DFT results

O-vacancy defect near the interface of an amorphous HfO2 film on amorphous InGa3Zn2O8, 3.0 Å from interface 2 in a-HfO2, coordinated by 3 Hf / TASK (remark: one site in one model; one charge is only metastable; not converged with the cell's size; a lower structure may be missing; the same calculation in HSE06 missed its lab check) / trap energy E_T − E_V for the +2/+1 transition, with respect to the a-InGa3Zn2O8 valence band: 3.37 eV / trap energy E_T − E_V for the +2/0 transition, with respect to the a-InGa3Zn2O8 valence band: 3.24 eV
an O vacancy with added 2 H near the interface of amorphous Al2O3 on amorphous InGa3Zn2O8, 4.9 Å into the amorphous InGa3Zn2O8 from interface 1 / HSE06 hybrid DFT (remark: one site in one model; the glass itself may hold the carrier; the passivant doesn't stay bonded at the defect; includes a wider rearrangement of the stack; an unsure charge correction; this method missed its lab check) / trap energy E_T − E_V for the +3/+2 transition, with respect to the a-InGa3Zn2O8 valence band: 2.82 eV